First-principles data

With HSE06 + SOC, we obtain for GaSb/GaP0.125Sb0.875 on InAs(001) a CBO (GaP0.125Sb0.875 relative to GaSb) of -0.103 eV, a VBO (GaSb relative to GaP0.125Sb0.875) of 0.036 eV, a calculated bandgap of GaSb of 0.610 eV and a calculated bandgap of GaP0.125Sb0.875 of 0.543 eV.

With HSE06 + SOC, we obtain for the Cd0.8125Mg0.1875S0.8125Te0.1875/In0.5Ga0.5As0.625Sb0.375 interface, strained to InAs (110) (remark: this method failed a lab check: barrier for electrons) a CBO (In0.5Ga0.5As0.625Sb0.375 relative to Cd0.8125Mg0.1875S0.8125Te0.1875) of -0.206 eV.

With HSE06 + SOC, we obtain for the MgSe/ZnTe0.125Se0.875 interface, strained to InP (001) a CBO (ZnTe0.125Se0.875 relative to MgSe) of -0.488 eV, a VBO (MgSe relative to ZnTe0.125Se0.875) of -1.168 eV, a calculated bandgap of MgSe of 3.524 eV and a calculated bandgap of ZnTe0.125Se0.875 of 1.868 eV.

With HSE06 + SOC, we obtain for the Ga0.4375In0.5625As/In0.625Al0.375As0.5625P0.4375 interface, strained to InP (001) a CBO (In0.625Al0.375As0.5625P0.4375 relative to Ga0.4375In0.5625As) of 0.557 eV, a VBO (Ga0.4375In0.5625As relative to In0.625Al0.375As0.5625P0.4375) of 0.353 eV, a calculated bandgap of Ga0.4375In0.5625As of 0.601 eV and a calculated bandgap of In0.625Al0.375As0.5625P0.4375 of 1.510 eV.

Calculations on the Ga0.1875In0.8125As/Ga0.75In0.25As interface, strained to GaAs0.375Sb0.625 (001) with HSE06 + SOC yield a CBO (Ga0.75In0.25As relative to Ga0.1875In0.8125As) of 0.156 eV, a VBO (Ga0.1875In0.8125As relative to Ga0.75In0.25As) of -0.085 eV, a calculated bandgap of Ga0.1875In0.8125As of 0.414 eV and a calculated bandgap of Ga0.75In0.25As of 0.484 eV.

With HSE06 + SOC, we obtain for the Mg0.375Cd0.625Se/Hg0.625Zn0.375S0.1875Se0.625Te0.1875 interface, strained to InP (001) a CBO (Hg0.625Zn0.375S0.1875Se0.625Te0.1875 relative to Mg0.375Cd0.625Se) of -0.830 eV, a VBO (Mg0.375Cd0.625Se relative to Hg0.625Zn0.375S0.1875Se0.625Te0.1875) of -0.697 eV, a calculated bandgap of Mg0.375Cd0.625Se of 2.056 eV and a calculated bandgap of Hg0.625Zn0.375S0.1875Se0.625Te0.1875 of 0.529 eV.

Calculations on the In0.0625Al0.9375As0.5P0.5/Ga0.25Al0.75P interface, strained to AlP (001) with HSE06 + SOC yield a CBO (Ga0.25Al0.75P relative to In0.0625Al0.9375As0.5P0.5) of 0.060 eV, a VBO (In0.0625Al0.9375As0.5P0.5 relative to Ga0.25Al0.75P) of 0.309 eV, a calculated bandgap of In0.0625Al0.9375As0.5P0.5 of 1.861 eV and a calculated bandgap of Ga0.25Al0.75P of 2.231 eV.

Calculations on the In0.5Al0.5As0.5625Sb0.4375/GaSb interface, strained to GaSb (001) with HSE06 + SOC yield a CBO (GaSb relative to In0.5Al0.5As0.5625Sb0.4375) of 0.089 eV, a VBO (In0.5Al0.5As0.5625Sb0.4375 relative to GaSb) of -0.490 eV, a calculated bandgap of In0.5Al0.5As0.5625Sb0.4375 of 0.990 eV and a calculated bandgap of GaSb of 0.589 eV.

Calculations on the CdTe0.75Se0.25/InSb0.8125As0.1875 interface, strained to CdTe0.75Se0.25 (110) with HSE06 + SOC (remark: a layer has next to no gap; this method failed a lab check: barrier for electrons) yield a CBO (InSb0.8125As0.1875 relative to CdTe0.75Se0.25) of -0.396 eV.

Calculations on the Hg0.3125Zn0.375Cd0.3125Se/MgSe interface, strained to InP (001) with HSE06 + SOC yield a CBO (MgSe relative to Hg0.3125Zn0.375Cd0.3125Se) of 1.435 eV, a VBO (Hg0.3125Zn0.375Cd0.3125Se relative to MgSe) of 1.066 eV, a calculated bandgap of Hg0.3125Zn0.375Cd0.3125Se of 1.023 eV and a calculated bandgap of MgSe of 3.524 eV.

With HSE06 + SOC, we obtain for the Ge0.21875Si0.78125/Ge0.75Si0.25 interface, strained to Si0.5Ge0.5 (001) a CBO (Ge0.75Si0.25 relative to Ge0.21875Si0.78125) of 0.404 eV, a VBO (Ge0.21875Si0.78125 relative to Ge0.75Si0.25) of -0.426 eV, a calculated bandgap of Ge0.21875Si0.78125 of 0.870 eV and a calculated bandgap of Ge0.75Si0.25 of 0.848 eV.

Calculations on Ge/In0.3125Ga0.6875P on Ge(110) with HSE06 + SOC (remark: this method failed a lab check: barrier for electrons) yield a CBO (In0.3125Ga0.6875P relative to Ge) of 0.244 eV.

With HSE06 + SOC, we obtain for the Ga0.0625Al0.9375Sb/In0.5625Ga0.4375P0.5Sb0.5 interface, strained to InAs (110) a CBO (In0.5625Ga0.4375P0.5Sb0.5 relative to Ga0.0625Al0.9375Sb) of -0.775 eV, a VBO (Ga0.0625Al0.9375Sb relative to In0.5625Ga0.4375P0.5Sb0.5) of 0.018 eV, a calculated bandgap of Ga0.0625Al0.9375Sb of 1.345 eV and a calculated bandgap of In0.5625Ga0.4375P0.5Sb0.5 of 0.588 eV.

Calculations on InAs/Hg0.4375Cd0.0625Mg0.5S0.4375Te0.5625 on InAs(110) with HSE06 + SOC (remark: this method failed a lab check: barrier for electrons) yield a CBO (Hg0.4375Cd0.0625Mg0.5S0.4375Te0.5625 relative to InAs) of 0.578 eV.

Calculations on In0.1875Ga0.8125As/In0.3125Ga0.6875P on GaAs(001) with HSE06 + SOC yield a CBO (In0.3125Ga0.6875P relative to In0.1875Ga0.8125As) of 0.450 eV, a VBO (In0.1875Ga0.8125As relative to In0.3125Ga0.6875P) of 0.475 eV, a calculated bandgap of In0.1875Ga0.8125As of 1.035 eV and a calculated bandgap of In0.3125Ga0.6875P of 1.960 eV.

Calculations on the Mg0.625Cd0.375S/MgTe0.125S0.875 interface, strained to GaAs (110) with HSE06 + SOC yield a CBO (MgTe0.125S0.875 relative to Mg0.625Cd0.375S) of 0.595 eV, a VBO (Mg0.625Cd0.375S relative to MgTe0.125S0.875) of -0.531 eV, a calculated bandgap of Mg0.625Cd0.375S of 3.375 eV and a calculated bandgap of MgTe0.125S0.875 of 3.440 eV.

Calculations on the In0.5625Al0.3125Ga0.125As/Al0.3125In0.6875As interface, strained to Al0.3125In0.6875As (110) with HSE06 + SOC yield a CBO (Al0.3125In0.6875As relative to In0.5625Al0.3125Ga0.125As) of 0.037 eV, a VBO (In0.5625Al0.3125Ga0.125As relative to Al0.3125In0.6875As) of 0.016 eV, a calculated bandgap of In0.5625Al0.3125Ga0.125As of 0.926 eV and a calculated bandgap of Al0.3125In0.6875As of 0.979 eV.

With HSE06 + SOC, we obtain for the InAs/AlSb0.8125As0.1875 interface, strained to GaSb (001) a CBO (AlSb0.8125As0.1875 relative to InAs) of 1.288 eV, a VBO (InAs relative to AlSb0.8125As0.1875) of -0.110 eV, a calculated bandgap of InAs of 0.263 eV and a calculated bandgap of AlSb0.8125As0.1875 of 1.441 eV.

With HSE06 + SOC, we obtain for GaAs/Ge0.9375Sn0.0625 on GaAs(110) (remark: this method failed a lab check: barrier for electrons) a CBO (Ge0.9375Sn0.0625 relative to GaAs) of -0.096 eV.

With HSE06 + SOC, we obtain for the CdSe/Mg0.6875Hg0.3125Se interface, strained to ZnTe (001) a CBO (Mg0.6875Hg0.3125Se relative to CdSe) of 0.290 eV, a VBO (CdSe relative to Mg0.6875Hg0.3125Se) of 0.190 eV, a calculated bandgap of CdSe of 1.381 eV and a calculated bandgap of Mg0.6875Hg0.3125Se of 1.861 eV.

With a dielectric-dependent hybrid + SOC, we obtain for the KNbO3/YScO3 interface, strained to PrScO3 (001) (remark: this method failed a lab check: barrier for electrons) a CBO (YScO3 relative to KNbO3) of 3.288 eV.

Calculations on the InP0.875As0.125/InP interface, strained to In0.875Ga0.125P (001) with HSE06 + SOC yield a CBO (InP relative to InP0.875As0.125) of 0.058 eV, a VBO (InP0.875As0.125 relative to InP) of 0.096 eV, a calculated bandgap of InP0.875As0.125 of 1.246 eV and a calculated bandgap of InP of 1.400 eV.

With HSE06 + SOC, we obtain for the Zn0.75Cd0.25S0.0625Se0.3125Te0.625/ZnTe interface, strained to ZnTe (001) a CBO (ZnTe relative to Zn0.75Cd0.25S0.0625Se0.3125Te0.625) of 0.606 eV, a VBO (Zn0.75Cd0.25S0.0625Se0.3125Te0.625 relative to ZnTe) of -0.202 eV, a calculated bandgap of Zn0.75Cd0.25S0.0625Se0.3125Te0.625 of 1.585 eV and a calculated bandgap of ZnTe of 1.989 eV.

Calculations on the InSb0.25As0.75/InAs interface, strained to AlSb (001) with HSE06 + SOC yield a CBO (InAs relative to InSb0.25As0.75) of -0.066 eV, a VBO (InSb0.25As0.75 relative to InAs) of 0.186 eV, a calculated bandgap of InSb0.25As0.75 of 0.056 eV and a calculated bandgap of InAs of 0.175 eV.